First-principles data

BaIn2 [Imma], (011) surface; RPBE; adsorption energy of N by RPBE: 0.72 eV
KCd4As3 [R-3m]; DFT (r2SCAN); formation energy: -0.35 eV/atom